Within HSE06+D3(BJ), Ti2Se3Te [P-6m2] is found to have a computed band gap of 0.00 eV.
In experiments on unstrained AlTi (phase not stated), the band gap is 0 eV (metallic, no gap). Within LDA, γ-AlTi (+1% uniaxial deformation along [001]) is found to have a computed band gap of 0.00 eV.
BaRuO3 [P21/m] (on the lattice of SrRuO3) was studied in r²SCAN, where its computed band gap equals 0.79 eV.
Within WC, AuSb3O6 [P2/m] is found to have a computed band gap of 0.22 eV.
Within PBEsol+DMFT, PdLi2Se2 [Cmc21] is found to have a computed band gap of 0.68 eV.
BiAsTe [Pnma] was studied in LDA (remark: doubtful: the gap is so narrow that the bands may be crossed or inverted), where its computed band gap equals 0.11 eV.
PdCo7Ge4 [P-3m1] was studied in HISS, where its computed band gap equals 0.00 eV.
In experiments on unstrained BiAgCs2Cl6 (double perovskite, Fm-3m), the band gap is 2.77 eV. Within GW (G₀W₀@r2SCAN), cubic BiAgCs2Cl6 (-1.5% isotropic strain within the (001) plane) is found to have a computed band gap of 3.38 eV.
CuHS [Aem2] was studied in rev-vdW-DF2, where its computed band gap equals 0.67 eV.
Within BEEF-vdW, Co2Ti2SiGe [Pm] (Pm ordered phase, 58% dissimilar pairs) is found to have a computed band gap of 0.00 eV.
Within PBEsol, NbZr2ScC4 [P-1] is found to have a computed band gap of 0.00 eV.
TiCu2Se2Te [Imm2] (+3% isotropic strain within the (001) plane) was studied in HSE06, where its computed band gap equals 1.15 eV.
Ca4Sr2SeTe5 [C2/m] was studied in HSE12s, where its computed band gap equals 2.37 eV.
Within HSEsol, Co4Ir3 [R3m] is found to have a computed band gap of 0.00 eV.
Experimentally, ZnS (cubic, F-43m) has a band gap of 3.67 eV (298 K). Within HSE06, ZnS [P63mc] is found to have a computed band gap of 3.41 eV.
Ga2IBr [C2/m] was studied in r2SCAN+D3(BJ), where its computed band gap equals 0.78 eV.